When Fe2PtPd3Ni2 (space group Pmm2, no. 25) is calculated with EAM (force field), the average volume per atom is 13.1 Å3/atom. When NbCd (space group Pmma, no. 51) is calculated with r2SCAN, the DOS within ~0.2 eV of EF is 0.725 states/eV per atom and the mean Fermi speed is 3.927 10⁵ m/s. We ran GW (G₀W₀@PBE) on Mg3PAs (space group Pmm2, no. 25) ((010)-plane biaxial strain: +1.5%) and found that its computed bandgap energy is 1.98 eV. When RbCuO (space group I4/mmm, no. 139) (I4/mmm before relaxation) is calculated with SCAN (remark: doubtful: it includes the strain energy of another functional's geometry), the enthalpy of formation is -1.10 eV atom⁻¹. When Ag5CuSn2 (space group Pm, no. 6) is calculated with PBE, the average volume per atom is 18.9 Å3/atom. We ran PBE+U on Eu2CdSi3 (space group Fddd, no. 70) and found that its a-axis length is 8.512 Å, its unit-cell edge length b is 14.76 Å and its c lattice constant is 18.36 Å. We ran PBEsol on NaNbN2 (space group R-3m) and found that its electron effective mass m* is 0.60 m₀. We ran PBE on monoclinic HfO2 (space group P2_1/c, no. 14) (+1.8% shear deformation between [001] and [010]) and found that its electron effective mass m* is 1.45 m₀.